First-principles data

Formula, Symmetry, Case, Functional, Result
alpha-BeO, -, "B_{Be}-F_{O} complex, charge state -2", DFT (r2SCAN), Bader effective charge of an individual Be atom at a distance of 3.5 Å from the defect center 1.72 e; Bader effective charge of an individual Be atom at a distance of 4.0 Å from the defect center 1.72 e; Bader effective charge of an individual O atom at a distance of 4.7 Å from the defect center -1.69 e
TaN, No. 187, Be_{Ta} center, DFT (r2SCAN), Be Bader charge 1.64 e; magnetic moment on the Be atom 0.02 μB; shortest Be-N interatomic distance 1.84 Å; shortest Be-Ta interatomic distance 2.32 Å
α-GaN, -, "Be_{Ga}-Be_{i} complex, charge +1, atom: Be with 3 N at 1.59 to 1.77 Å and 1 Be at 1.90 Å, part of the defect", DFT (r2SCAN), ground-state Bader charge of Be 1.68 e
zinc-blende InP, -, "Be_{In}-O_{P} complex, charge 0, atom: Be with 3 P at 2.14 Å, part of the defect", DFT (r2SCAN), ground-state Bader charge of Be 1.57 e
Pd2Si, P-62m, "Be migration by the vacancy mechanism, on Pd's site, paired with a vacancy of Pd", DFT (r2SCAN), beryllium Bader net charge in the minimum-energy state 1.53 e; local magnetic moment on Be in the most stable configuration 0 μB; defect relaxation volume in the ground state -9.2 Å³; minimum Be-Si distance in the ground state 2.46 Å; minimum Be-Pd distance in the ground state 2.54 Å
Nb, No. 229, interstitial beryllium diffusion, DFT (r2SCAN), beryllium Bader net charge in the minimum-energy state 0.05 e; local magnetic moment on Be in the most stable configuration 0 μB; defect relaxation volume in the ground state 13.1 Å³; minimum Be-Nb distance in the ground state 2.21 Å
AuAl2, No. 225, "vacancy-mediated beryllium diffusion, occupying the Al lattice site, associated with a missing Al atom", DFT (r2SCAN), beryllium Bader net charge in the minimum-energy state 1.49 e; local magnetic moment on Be in the most stable configuration 0 μB; defect relaxation volume in the ground state -7.4 Å³; minimum Be-Au distance in the ground state 2.48 Å; minimum Be-Al distance in the ground state 2.84 Å
h-BN, No. 194, "Be_{B}-V_{N} complex, at the measured lattice, charge +2, atom: Be with 3 N at 1.56 to 1.89 Å, part of the defect", DFT (r2SCAN), ground-state Bader charge of Be 1.68 e